formula & case & functional & result \\
\hline
unpassivated Ge(111)-2×2 surface with germanium adatoms & reaction SbH3(g) → SbH2* + H* (dissociative adsorption; SbH2 goes to the Ge adatom and H to the Ge rest atom) at an adatom and the nearest rest atom (bare Ge and bare Ge), cell cross-section 1.66 nm² parallel to the surface & r²SCAN+rVV10 & zero-point correction to E$_{a}$ from the adsorbed state -0.05 eV; zero-point vibrational energy (ZPVE) correction to the TS energy, relative to the separated reactants -0.04 eV; zero-point vibrational contribution to ΔE$_{ads}$ in the pre-reaction state 0.01 eV; ZPE correction to the reaction energy, separated reactants → product 0.06 eV \\
α-Al$_{2}$O$_{3}$(0001), hydroxylated, 15.3 bridging OH groups/nm² & reaction O-H* + (O)2BCl* → (O)3B* + HCl (later ligand exchange; following O-H* + BCl3 → O-BCl2* + HCl and then O-H* + O-BCl2* → (O)2BCl* + HCl; the grafted B is bonded to two O and one OH of the surface), cell cross-section 1.37 nm² parallel to the surface & r²SCAN+rVV10 & ZPE correction to E$_{a}$ -0.05 eV; change in zero-point energy on reaction to the separated products -0.14 eV \\
(0001) surface of β-Si$_{3}$N$_{4}$ covered with NH$_{2}$ (6.0 nm⁻²) and NH (6.0 nm⁻²) & reaction N-H* + ZrCp(NMe2)3 → N-Zr(NMe2)3* + CpH (first ligand exchange), calculated in a cell of 1.50 square nanometers & r²SCAN+rVV10 & ΔE$_{ZPE}$ for the forward barrier from the adsorbed state -0.18 eV; ZPE contribution to the barrier height measured from the separated reactants -0.18 eV; ΔZPE_ads (pre-reaction state) 0.00 eV; ΔZPE (separated reactants → separated products) -0.07 eV \\
α-cristobalite SiO$_{2}$(101) with a surface Cl concentration of 4.9 × 10¹⁴ atoms/cm² & etch step (*O)3SiCl + Cl2(g) → (*O)2SiCl2 + *OCl (Cl2 breaking the Si-O back bond), computational cell spanning 1.63 nm² in the surface plane & r²SCAN+rVV10 & ZPE(TS) − ZPE(adsorbed reactant) -0.02 eV; zero-point vibrational energy (ZPVE) contribution to the transition state energy relative to isolated reactants 0.00 eV; vibrational zero-point correction to ΔE$_{ads}$ of the unreacted molecule 0.02 eV; zero-point energy correction to the reaction energy relative to the separated reactants 0.01 eV \\
adsorbate-free GaN(10$\bar{1}$0) & reaction B(C2H5)3(g) → B(C2H5)2* + C2H5* (dissociative adsorption; B(C2H5)2 goes to the N atom and C2H5 to the Ga atom) at two top atoms that face each other across a trough (bare Ga and bare N), cell cross-section 1.32 nm² parallel to the surface & r²SCAN+rVV10 & zero-point correction to E$_{a}$ from the adsorbed state -0.04 eV; zero-point vibrational energy (ZPVE) correction to the TS energy, relative to the separated reactants -0.06 eV; zero-point vibrational contribution to ΔE$_{ads}$ in the pre-reaction state -0.03 eV; ZPE correction to the reaction energy, separated reactants → product -0.03 eV \\